DFT results

Q: What does DFT-HSE06 give for AuCd in R-3m, #166?
A: The density of states N(E) averaged over approximately EF ± 0.2 eV is 0.262 states/eV per atom.

Task: estimate the DFT-HSE06 result for CaCoRuGe2 in I-4m2.
Answer: density of states N(E) averaged over approximately EF ± 0.2 eV 0.371 states/eV per atom, G_VRH 65.86 GPa, isotropic Young's modulus in the Voigt–Reuss–Hill (VRH) scheme 164.2 GPa, c11 224.7 GPa, c12 52.80 GPa and c13 66.38 GPa

Q: What does DFT-HSE06 give for BaAgAu2Zn in I-4m2?
A: The density of states N(E) averaged over approximately EF ± 0.2 eV is 0.385 states/eV per atom.

Q: What does DFT-r2SCAN give for Sc2BiO2 in I4/mmm, #139 (with the lattice vectors of Y2BiO2)?
A: The density of states N(E) averaged over approximately EF ± 0.2 eV is 0.142 states/eV per atom.

Q: What does DFT-r2SCAN give for Cd4SnS4Te in R3m, #160?
A: The density of states N(E) averaged over approximately EF ± 0.2 eV is 0.108 states/eV per atom.

Task: estimate the TM result for ScAgCd2 in Fm-3m (+0.8% biaxial strain in the (111) plane).
Answer: density of states N(E) averaged over approximately EF ± 0.2 eV 0.439 states/eV per atom, average electron speed at the Fermi level 5.628 10⁵ m/s, ΔE vs. the undeformed cell 1.106 meV atom⁻¹ and ⟨σ∥⟩ (tension positive) 1.513 GPa

Task: estimate the PBEsol+SOC result for Ta2Mo3C2N3 in P-6m2.
Answer: density of states N(E) averaged over approximately EF ± 0.2 eV 0.295 states/eV per atom

Q: What does rMS-RPBEl give for Ga2NAs in P3m1, #156 ((0001) plane strained biaxially by +1%, remaining dimensions unchanged)?
A: The density of states N(E) averaged over approximately EF ± 0.2 eV is 0.140 states/eV per atom, the ΔE vs. the undeformed cell is 2.125 meV atom⁻¹ and the ⟨σ∥⟩ (tension positive) is 1.695 GPa.

Q: What does DFT-r2SCAN give for Mg6ZnAl in Amm2, #38?
A: The density of states N(E) averaged over approximately EF ± 0.2 eV is 0.344 states/eV per atom.

Task: estimate the DFT-HSE06 result for BaPd2P4 in I4/mmm.
Answer: density of states N(E) averaged over approximately EF ± 0.2 eV 0.183 states/eV per atom

Task: estimate the DFT-r2SCAN result for ZrNiCuSi2 in I-4m2, #119.
Answer: density of states N(E) averaged over approximately EF ± 0.2 eV 0.263 states/eV per atom

Q: What does HSEsol give for Mg2La2Pd in I4/mmm, #139 ((001) in-plane biaxial strain of +1.5%) (remark: doubtful)?
A: The density of states N(E) averaged over approximately EF ± 0.2 eV is 0.635 states/eV per atom.

Q: What does SCAN give for Ir7Zn in Fm-3m, #225 (remark: doubtful)?
A: The density of states N(E) averaged over approximately EF ± 0.2 eV is 0.696 states/eV per atom.

Q: What does DFT-r2SCAN give for Sr2PtPd3 in R-3m, #166?
A: The density of states N(E) averaged over approximately EF ± 0.2 eV is 0.451 states/eV per atom.

Q: What does DFT-HSE06 give for RuIrCuAl3 in P2/m, #10?
A: The density of states N(E) averaged over approximately EF ± 0.2 eV is 0.284 states/eV per atom.

Task: estimate the r²SCAN+SOC result for TaNb3C2As2 in P3m1 (on the lattice of TaNb3C2P2).
Answer: density of states N(E) averaged over approximately EF ± 0.2 eV 0.292 states/eV per atom

Q: What does DFT-PBEsol give for Ni3In2Ge in P6/mmm, #191 ((11-20) in-plane biaxial strain of -2.4%)?
A: The density of states N(E) averaged over approximately EF ± 0.2 eV is 0.548 states/eV per atom, the ΔE vs. the undeformed cell is 11.67 meV atom⁻¹ and the ⟨σ∥⟩ (tension positive) is -4.755 GPa.

Q: What does DFT-r2SCAN give for Ca5Mg in P-62m, #189 (remark: doubtful: the average over energy may be far from the value at the Fermi level itself, and can even change the other way)?
A: The density of states N(E) averaged over approximately EF ± 0.2 eV is 0.939 states/eV per atom.

Task: estimate the BLYP result for In3B2As5 in I-4m2, #119.
Answer: density of states N(E) averaged over approximately EF ± 0.2 eV 0.072 states/eV per atom

Task: estimate the DFT-PBEsol result for HfSn3Zr4P2 in Fmmm.
Answer: density of states N(E) averaged over approximately EF ± 0.2 eV 0.843 states/eV per atom

Task: estimate the DFT-r2SCAN result for La3In2Ga in P-3m1, #164 (+0.75% uniaxial strain parallel to [11-20]).
Answer: density of states N(E) averaged over approximately EF ± 0.2 eV 0.494 states/eV per atom, ΔE vs. the undeformed cell 0.327 meV atom⁻¹ and uniaxial tensile stress (negative in compression) 0.445 GPa

Task: estimate the DFT-PBEsol result for ZrV2N in P4/nmm, #129.
Answer: density of states N(E) averaged over approximately EF ± 0.2 eV 0.807 states/eV per atom

Q: What does OFR2 give for TaAu3Zn2 in P4/mmm, #123?
A: The density of states N(E) averaged over approximately EF ± 0.2 eV is 0.344 states/eV per atom.

Q: What does r²SCAN-L give for Ti2Sn in P6_3/mmc, #194 ((0001) plane strained biaxially by +3%, remaining dimensions unchanged)?
A: The density of states N(E) averaged over approximately EF ± 0.2 eV is 0.658 states/eV per atom, the ΔE vs. the undeformed cell is 28.88 meV atom⁻¹ and the ⟨σ∥⟩ (tension positive) is 8.066 GPa.